Calculated properties

DFT-r2SCAN predicts that BIn₃P₄ in P4̄m2, no. 115 (remark: doubtful) has an electron effective mass m* of 0.27 m₀.

DFT-r2SCAN predicts that Ba4Li3AgP4 in Imm2 has a volume of 26 A^3/atom.

DFT-PBEsol gives MgRhZr₂ in P4mm, no. 99 (uniaxial [110] strain of +1%) a volume of 19 A^3/atom.

SevenNet-l3i5 (machine-learned potential) predicts that CuFe₂Ni₃ in P4/mmm, no. 123 has a B0 of 151 GPa.